| crystal | case | functional | remark | result |
|---|---|---|---|---|
| bare (100) face of TiN | MoO2Cl2 adsorbed on a full inhibitor layer of 1,3-dimethylimidazol-2-ylidene (bound by IMe → C5H7N2* + ½ H2; 3.4 per nm²), 1.78 nm² slab cell, gas phase at 10 Pa | transition-state theory on r2SCAN+rVV10 | not checked against measurements; its electronic state is in doubt; with estimated vibrations | log₁₀ of the equilibrium fractional surface coverage of the undissociated molecule at 400 °C, reactions excluded 0.0 |
| Mo(NtBu)2(NMe2)2 adsorbed on hydroxylated monoclinic HfO2(-111), with 2.3 terminal OH and 2.3 bridging OH per nm² | associative (non-dissociative) adsorption at 0.57 nm⁻² | rev-vdW-DF2//r2SCAN+rVV10 | not checked against measurements | E_ads (negative for stable adsorption) -1.44 eV |
| amorphous Al2O3 on amorphous InGaZnO4 | Al atom (bonded to 3 O at 1.74 to 1.80 Å and 1 N at 1.78 Å; bonded to the added N; 0.5 Å into the amorphous Al2O3 from the interface) at an O vacancy with added N (charge -1; 0.1 Å into the amorphous InGaZnO4 from the interface) in a stack | HSE06 ΔSCF | atoms' shifts narrowly missed their lab check; one small model of the interface; includes a wider rearrangement of the stack; the frozen core made Al's shifts 12% off in test molecules | XPS binding-energy shift of Al 2p from the same atom's defect-free value -0.73 eV |
| a (111) superlattice of perovskite SrTiO3 and SrZrO3 | 1 and 3 cation planes in turn, stress-free, space group P21/c | r2SCAN+rVV10 | not checked against measurements | maximum displacement of oxygen atoms from their ideal sites 0.45 Å |
| methylated amorphous SiO2 (a model of SiOCH), with 2.8 Si-CH3 and 1.4 OH per nm² | inhibitor layer of (dimethylamino)trimethylsilane (bound by SiMe3(NMe2) + H* → SiC3H9* + C2H7N), 1.45 nm² cell | HSE06-D3(BJ)//r2SCAN+rVV10 | r2SCAN+rVV10 missed its lab check on layers' densities and losses; another form might fill its gaps; one patch of a glass that a learned potential made; the slab may have a lower form | coverage-dependent reaction energy per added molecule (0 to 0.7 molecules per nm²) -1.10 eV; coverage-dependent reaction energy per added molecule (0.7 to 1.4 molecules per nm²) 0.21 eV |
| SiH₂OC(CH₃)(CHC(CH₃)(O))* → acac* + SiH₂* on Mo(111) | acac: acetylacetonate | rev-vdW-DF2 | not checked against measurements | reaction energy E_rxn, non-interacting separate adsorbates -0.43 eV |
| reaction Rh(acac)(cod)* + O* → Rh(acac)* + cyclo[CH(O)CH2CH2CHCHCH2CH2CH]* on Rh(111) | acac: acetylacetonate, cod: 1,5-cyclooctadiene | rev-vdW-DF2 | this method missed its lab check; the path may rise further; only an estimate, as no saddle converged | E_TS − E_IS, with the reactants adsorbed separately as the initial state 2.48 eV |
| low-density a-InGaZnO₄ (ρ = 5.24 g/cm³) | O atom (neighbours Ga at 1.82 Å (which has 4 O), Zn at 1.92 Å (4 O), Zn at 1.98 Å (3 O); 2.96 Å from the defect) at interstitial H (charge -1; as H on metal; nearest metals Zn at 1.6 Å, Zn at 1.7 Å, Ga at 2.7 Å, Zn at 3.1 Å and In at 3.1 Å) | HSE06 on r2SCAN geometries | such values missed their lab check; a learned potential made the glass; usually not the lowest form at this charge | C_Q(¹⁷O) 3.85 MHz; EFG asymmetry parameter η 0.69 |
| first transition state in the aqueous oxidation of the Si-Ge bond of SiH(GeH3)(OH)-GeH3 (a cluster model of SiGe) by peracetic acid | 3 further explicit waters, etchant at 1 mol/L, multistep oxidation; at this point: Si-O forms and 2 H transfers | ωB97M-V/SMD//B3LYP-D4 | - | Wiberg bond index (WBI) for the Si-Ge bond to the departing group 0.94; central Si atomic charge (IAO) 0.78 e; leaving-germanium IAO charge 0.18 e; WBI of the forming Si–O bond 0.35 |
| interstitial O in amorphous In-Ga-Zn oxide (In:Ga:Zn = 5:1:6) | at a site where it rests at charge 0 as a peroxide ion, with O bonded to Zn at 1.97 Å, Zn at 1.99 Å, and O bonded to In at 2.15 Å, In at 2.24 Å, Fermi level at the conduction band minimum, against ½O2 | DFT (r2SCAN) | a learned potential made the glass; not checked against measurements, and a related check on crystals missed; one site in one model | formation energy at charge 0 0.74 eV; formation energy at charge -2 0.17 eV |
| amorphous In-Ga-Zn oxide (In:Ga:Zn = 1:2:1) | O atom (neighbours Ga at 1.86 Å (which has 4 O), Ga at 1.94 Å (5 O), Zn at 1.96 Å (4 O); 3.16 Å from the defect) at an O vacancy (charge +1; the missing O was bonded to 3 Ga; nearest metals Ga at 1.7 Å, Ga at 1.9 Å, Ga at 2.6 Å, Ga at 3.4 Å and Zn at 3.4 Å) | LAK on r2SCAN geometries | a learned potential made the glass; this form is never the stable one in HSE06 | local s spin magnetization inside the PAW sphere 0.004 electrons; atomic p spin population (PAW sphere) 0.061 electrons |
| clean Al-terminated IrAl(100) surface (CsCl-type structure) | p(1×1) cell | LAK + Boltzmann transport | the same calculation in r2SCAN missed its lab check on pure metals | diffuse scattering fraction 1 - p (0 for specular scattering) 0.002; resistivity increase due to surface scattering times film thickness, per surface, for thick films 0.08 μΩ cm nm; degree of diffuse electron scattering 1 - p without relaxation (0 when purely specular) 0.004; thickness-normalised excess resistivity Δρ·d for one surface of a thick film, 100% diffuse scattering 53.61 μΩ cm nm |